First-principles data

| crystal | space group | case | theory | remark | result |
|---|---|---|---|---|---|
| baddeleyite-type HfO2 | - | Ni at an interstitial site, spin-polarized, total moment 1 μB at charge state -1 and 0 μB at charge state -2 | r2SCAN meta-GGA | one charge is never the lowest (negative U); one vibration describes it poorly; the host also self-traps holes; such values missed their lab check | luminescence band width at 0 K for capture of a hole by the defect with charge -2 0.44 eV |
| wurtzite AlN | - | Be replacing Al, spin-polarized, total moment 1 μB at charge state 0 and 0 μB at charge state -1 | HISS | such values missed their lab check | emission linewidth at 0 K for electron capture by the 0 charge state 0.57 eV |
| wurtzite GaN | P63mc | F on N's site next to Ge on Ga's site, net spin 1 μB at charge +2 and 0 μB at charge +1 | DD-r²SCAN | one charge is never the lowest (negative U); the pair isn't bound at some charges; such values missed their lab check | emission linewidth at 0 K for electron capture by the +2 charge state 0.46 eV; luminescence band width at 0 K for capture of a hole by the defect with charge +1 0.46 eV |
| β-Ga2O3 | C2/m | Ti on Ga's site, on the Ga site with 6 O neighbours at a mean 2.00 Å, net spin 0 μB at charge +1 and 1 μB at charge 0 | r2SCAN meta-GGA | the host also self-traps holes; such values missed their lab check | luminescence band width at 0 K for capture of a hole by the defect with charge 0 0.55 eV |
| sapphire (Al2O3) | - | Hg replacing Al, spin-polarized, total moment 1 μB at charge state 0 and 0 μB at charge state -1 | r2SCAN meta-GGA | such values missed their lab check | emission linewidth at 0 K for electron capture by the 0 charge state 0.57 eV |
| Ge-I | - | B-vacancy complex, spin-polarized, total moment 0 μB at charge state -1 and 1 μB at charge state -2 | HSE06 hybrid DFT | the spin is unsure; the pair isn't bound at some charges; depends on the cell's size; such values missed their lab check | emission linewidth at 0 K for electron capture by the -1 charge state 0.08 eV; luminescence band width at 0 K for capture of a hole by the defect with charge -2 0.04 eV |
| 4H-SiC | P63mc | Mg on Si's site next to Ti on Si's site, on the quasi-cubic site of Si and the quasi-cubic site of Si, net spin 2 μB at charge 0 and 1 μB at charge -1 | DD-r²SCAN | the spin is unsure; such values missed their lab check | emission linewidth at 0 K for electron capture by the 0 charge state 0.35 eV; luminescence band width at 0 K for capture of a hole by the defect with charge -1 0.33 eV |
| C-type Y2O3 | - | N replacing O, spin-polarized, total moment 1 μB at charge state 0 and 0 μB at charge state -1 | HISS | such values missed their lab check | emission linewidth at 0 K for electron capture by the 0 charge state 0.55 eV |
| beta-Si3N4 | - | C replacing Si complexed with C replacing Si, total magnetic moment 1 μB for q = -1 and 0 μB for q = -2, metastable configuration at q = -1 | DD-r²SCAN | one charge is never the lowest (negative U); such values missed their lab check | emission linewidth at 0 K for electron capture by the -1 charge state 0.69 eV; luminescence band width at 0 K for capture of a hole by the defect with charge -2 0.63 eV |
| diamond cubic Si | Fd-3m | Ge on Si's site next to interstitial C, net spin 0 μB at charge 0 and 1 μB at charge -1 | DD-r²SCAN | such values missed their lab check | luminescence band width at 0 K for capture of a hole by the defect with charge -1 0.15 eV |
| monoclinic ZrO2 | P2_1/c, monoclinic | Se replacing O, O site with 3 Zr ligands, mean bond length 2.09 Å, net spin moment 0 μB when the charge is +4 and 1 μB when it is +3, metastable geometry at charge +4 | HISS | it has rearranged away from the named sites; one charge is never the lowest (negative U); such values missed their lab check | emission linewidth at 0 K for electron capture by the +4 charge state 0.50 eV |